Calculated properties

ZrTiPd2Cu2Al2 (P-4m2) by PET-MAD-S 1.6 (machine-learned potential) -> min. optical phonon freq. at Γ (imag. as negative) 30.10 cm-1
orthorhombic MgGa₂SnN₄ (Pmm2) by PET-MAD-S 1.6 (machine-learned potential) -> bulk modulus 150 GPa